First-principles data

- dissociation step *SiCl2(CH3)2 → *SiCl2CH3 + *CH3 on the (0001) facet of Ru: harmonic transition-state theory on optB88-vdW//rev-vdW-DF2 (remark: the same calculation in rev-vdW-DF2 missed its lab check on barriers; the path may rise further; only an estimate, as no saddle converged; further bonds break past the saddle) log10 of the forward rate constant in s⁻¹ at 200 °C 9.2, log10 of the forward rate constant in s⁻¹ at 300 °C 9.7, log10 of the forward rate constant in s⁻¹ at 400 °C 10.0, log10 of the reverse reaction rate per site in s⁻¹ at unit coverages and 300 °C -0.4, log10 of the reactive sticking probability at 300 °C -0.5